## W2RuNi2Si4 (space group P3m1)
r²SCAN results
bulk modulus B: 195 GPa

## BePb2SnTe4 (space group P2/m)
MACE-MPA-0 (machine-learned potential) results
bulk modulus B: 31 GPa